Simulation summary

We ran TPSS on Cr4ZnGeC2 (#187) (remark: doubtful: it includes the strain energy of another functional's geometry) and found that its formation energy per atom is -0.06 eV per atom. We ran PET-MAD-S 1.6 (machine-learned potential) on AgCu2Sn (Fm-3m) (+4.5% biaxial strain in the (111) plane) and found that its average volume per atom is 16.7 A^3/atom. We ran PBEsol on Ga2AlAs3 (Imm2) (-1.6% uniaxial strain along [010]) (remark: without LO-TO splitting) and found that its highest phonon wavenumber at q = 0 (without LO–TO splitting) is 361 cm^-1. When ordered Sr0.25Ca0.75Si2 (#21) (under uniaxial strain of -2.4% in the [010] direction) is calculated with r2SCAN (remark: doubtful), the E(ε) − E(0) is 5.421 meV/atom. When AgGaOSe (#25) (pressurized to 2 GPa) is calculated with PBE+D3(BJ) (remark: doubtful), the average band velocity magnitude at E_F is 6.018 10⁵ m/s. When ordered AlP0.25As0.75 (#160) is calculated with PBEsol, the formation energy per atom is -0.46 eV per atom. When rock-salt GeC (#225) is calculated with LDA, the bulk elastic modulus is 192 GPa. We ran revPBE on HfSnO4 (#115) and found that its m_h* (harmonic average over directions) is 1.865 m0. When SrSc2NbO6 (#155) is calculated with r2SCAN, the average volume per atom is 12.7 A^3/atom. When MoAl12 (#204) is calculated with PBEsol, the average volume per atom is 16.5 A^3/atom. When ordered Ta0.5Nb0.5NiAl2 (#8) is calculated with WC, the electronic DOS in a window of about ±0.2 eV centered on the Fermi energy is 0.753 states/eV per atom. We ran SevenNet-0 (machine-learned potential) on ordered CuS0.5Se0.5 (#156) ((0001)-plane biaxial strain: -2.25%) and found that its E(ε) − E(0) is 6.772 meV/atom and its average in-plane normal stress (+ tensile, − compressive) is -2.422 GPa.